{"formula": "VSi2 (vanadium disilicide)", "sg": "P6_222, No. 180", "case": "C40-type structure, tensile axis [0001], uniaxial stress state", "xc": "r2SCAN", "Young's modulus (at small strain) [GPa]": 438}
{"formula": "SnO2", "sg": "P42/mnm", "case": "rutile-type structure, in tension along [001], other stresses relaxed", "xc": "r2SCAN", "Young's modulus (at small strain) [GPa]": 330}
{"formula": "NbAl3 (niobium trialuminide)", "sg": "I4/mmm, No. 139", "case": "D0₂₂, ideal tension in [001], relaxed transverse and shear stresses", "xc": "r2SCAN", "Young's modulus (at small strain) [GPa]": 279}
{"formula": "ZnS", "sg": "P63mc", "case": "wurtzite structure, in tension along [2-1-10], other stresses relaxed", "xc": "r2SCAN", "Young's modulus (at small strain) [GPa]": 96}
{"formula": "GaN", "sg": "F-43m", "case": "in tension along [110], other stresses relaxed", "xc": "r2SCAN", "Young's modulus (at small strain) [GPa]": 293}